Calculated properties

r2SCAN+rVV10 predicts that RuO4 adsorbed on β-phase Si₃N₄ (0001) facet with areal densities [Si-H] = 6.0 nm⁻² and [NH] = 6.0 nm⁻² (1.50 nm² cell) (remark: an electron probably moves on adsorption) has a shortest ruthenium–nitrogen distance, from the molecule to the surface of 3.31 Å and a q_Bader of the adsorbed molecule of -0.17 e.